CH3C(C)CHC(CH)CH3 adsorbed on Ru(10-15)
functional: RPBE//rev-vdW-DF2
remark: the same calculation in rev-vdW-DF2 missed its lab check
E_f (vs. CH4(g), H2(g)): 7.29 eV